{"compound": "hexagonal Pd1 Sb3 Zr5", "space_group": "#193", "method": "r²SCAN", "elastic constant C11 [GPa]": 220, "elastic constant C12 [GPa]": 94.0, "elastic constant C13 [GPa]": 64.1, "elastic constant C33 [GPa]": 240, "elastic constant C44 [GPa]": 50.4}
{"compound": "rhombohedral Cu1 I5 Li4", "space_group": "#160", "method": "r2SCAN+rVV10", "effective hole mass parallel to the ab plane [mₑ]": 0.83}